Calculated properties

Compound & System & Method & Remark & Forward barrier from the adsorbed state [eV] & ΔE‡ measured from the separated reactants [eV] & Overall reaction barrier, taken as the greatest climb from any state to a later one on the energy profile including desorption [eV] \\
\hline
a-SiO2 with 4.1 F atoms/nm² & etch step (*O)SiF3 + ClF3(g) → *OClF2 + SiF4(g) (ClF3 breaking the last Si-O back bond; once the site has reacted with 1 HF), four-coordinate Si site, Si-F = 1.56/1.57/1.57 Å and Si-O = 1.61 Å in the initial state, 1.61 Å bond dissociates, 1.45 nm² periodic cell & HSE06-D3(BJ)//r2SCAN+rVV10 with a CCSD(T) cluster correction & r2SCAN+rVV10 missed its lab check on barriers; a lower path may exist; one patch of a glass that a learned potential made; one site of one small amorphous model; the surface is metastable, as it has a lower form & 0.63 & 0.45 & 0.63 \\